First-principles data

[hybrid DFT (HSE06)] ZrNi₂In₅(100) surface in I4/mmm, 6.5 Å thick film: N(E) within ~0.2 eV of EF = 0.413 states/eV per atom
[optPBE-vdW] CaSn2S3 in I4/mmm, (110) surface, 11.4 Å film (remark: doubtful: it includes the strain energy of another functional's geometry): surface energy σ = 0.29 J/m²
[DFT (r2SCAN)] TeSO₄ in Ima2 (remark: doubtful: two programs disagree under PBEsol): hole effective mass (harmonic mean over directions) = 3.793 m₀
[hybrid DFT (HSE06)] RbNa₂Ag₃P₂ in C2/m: atomic volume = 24.3 A^3/atom
[LC-ωPBE] Cd12Hg4PS15 in Imm2: calculated largest energy gap near the Fermi level = 2.267 eV, calculated HOMO-LUMO gap = 0.000 eV
[DFT-PBEsol] Mn2Co4AlGe in R-3m, Mo substituting for Mn, 1 in 8: a-axis length = 4.009 angstrom, cell length c = 19.64 angstrom, avg. dopant–NN distance (8 neighbors) = 2.452 angstrom, ΔV_atom/V_atom = 1.626 %
[DFT-PBEsol] TiV₂Ir in F4̄3m, niobium incorporated on the vanadium sublattice (next to 4 Ti and 4 V), 1 of 16 replaced: N(E) within ~0.4 eV of EF = 0.798 states/eV per atom
[DFT-PBEsol] NdRh₂Ge₂(100) surface in I4/mmm, 4.1 Å thick film (remark: doubtful): N(E) within ~0.2 eV of EF = 1.490 states/eV per atom, electron spin polarization in an energy window around EF = 63.44 %, maximum site-projected spin moment = 3.314 μB
[BEEF-vdW] PtGaGe in F4̄3m, gold incorporated on the platinum sublattice, 1 of 8 replaced: N(E) within ~0.4 eV of EF = 0.324 states/eV per atom
[DFT (r2SCAN)] Ti₃MoCo₂SiGe₂ in Pm: ρ = 6.999 g/cm^3, average distance from each atom to its closest neighbor = 2.440 angstrom, a-axis length = 6.332 angstrom, b = 3.520 angstrom, cell length c = 6.362 angstrom, angle between the a and c axes of the conventional cell = 117.4 °
[DFT-PBEsol] BaCuGe₃(100) surface in I4mm, 4.5 Å thick film: N(E) within ~0.2 eV of EF = 0.593 states/eV per atom
[DFT (LDA)] BaSrAgBi(110) surface in F4̄3m, 8.6 Å thick film (remark: doubtful: it includes the strain energy of another functional's geometry): surface energy σ = 0.68 J/m²
[GFN1-xTB (tight binding)] γ-Ti3O5 in C2/c: N(E) within ~0.4 eV of EF = 1.381 states/eV per atom
[DFT (LDA)] orthorhombic PbCl₂(110) surface, 3.6 Å thick film: calculated direct gap Eg,dir = 3.280 eV [expt.: bulk PbCl2 (orthorhombic, Pnma): band gap = 4.88 eV (298 K)]
[hybrid DFT (HSE06)] CaAu₂In(101̄0) surface in P6₃/mmc, 12.2 Å thick film: workfunction = 3.48 eV
[DFT-PBEsol] LaCu₂GaGe in I4mm, neutral vacant copper site, pure-element reservoirs, 25-atom supercell: formation energy = 1.04 eV